We ran SevenNet-l3i5 (machine-learned potential) on an Al substitutional on Si (site 2 of 2) in 4H-SiC (sublattice concentration 1/16) and found that its substitution energy is 0.71 eV.